CH3CH2CHC* → CH2CH2CHC* + H* on Ru(0001) was studied in RPBE//rev-vdW-DF2, where its activation barrier relative to the adsorbed reactant equals 0.89 eV.